DFT results

Within r2SCAN, In2NAs (P3m1) is found to have a volume of 22.3 Å³ per atom. V3Ta3Ti2 (Immm) (at p = 5 GPa) was studied in PBEsol, where its volume equals 15.2 Å³ per atom. Fe6O (P-31m) was studied in PET-OMat-S (machine-learned potential), where its volume equals 13.9 Å³ per atom. Al5B2P2As5 (R3m) (+2% (0001) biaxial strain) was studied in r2SCAN, where its volume equals 20.2 Å³ per atom.